a-As37Se43Si20; HSE06 hybrid DFT (remark: a learned potential made the glass); calculated bandgap energy with band tails omitted: 2.38 eV
a-Ge17Te83; HSE06 hybrid DFT (remark: a learned potential made the glass); calculated bandgap energy with band tails omitted: 1.27 eV